Calculated properties

| crystal | space group | case | theory | remark | result |
|---|---|---|---|---|---|
| cubic diamond (C) | - | interstitial Ni atom | HSE06 hybrid DFT | a lower state may be missing; this method missed its lab check on levels | emission linewidth at 300 K for electron capture by the +1 charge state 0.44 eV |
| h-BN | P63/mmc | interstitial Pt atom | DD-RSH-CAM | a lower state may be missing; this method missed its lab check on levels | emission linewidth at 300 K for electron capture by the +1 charge state 0.57 eV |
| 4H-SiC | P63mc | Sc atom occupying a C lattice site, at the 2b Wyckoff position with 4 Si nearest neighbours, average distance 1.88 Å | HSE06 hybrid DFT | a lower state may be missing; a charge may not be stable; not checked against measurements | emission linewidth at 300 K for hole capture by the -1 charge state 0.42 eV |